DFT results

PBE, averaged at 300 K run on MnVSe (F-43m) finished: mean hole mass = 0.85 mₑ
DFT-r2SCAN run on Cu3 Nb1 Pd1 Te4 (P-43m) finished: net magnetic moment = 0.00 μB per atom
DFT-HSE06 run on Bi1 F6 K1 (R-3) finished: computed least direct gap = 5.56 eV
r²SCAN+rVV10 run on Sb3 Si1 Zr2 (P-4m2) finished: volume = 22.0 Å³ per atom
DFT-PBEsol run on N4 Sc2 Y1 Zr1 (R3m) finished: resistivity at 300 K = 19.0 μΩ cm
r²SCAN+rVV10 run on VBr3 (R-3) finished: largest atomic moment = 1.82 μB, magnetisation = 0.00 T
DFT-r2SCAN run on In2 Li1 Mg3 (P4/mmm) finished: formation energy = -0.15 eV per atom
a learned potential, at 300 K with vibrations, on a structure that the potential relaxed and DFT didn't run on Hg3 Pb4 (I-43d) finished: volume at 300 K with vibrations by a learned potential = 28.17 Å³ per atom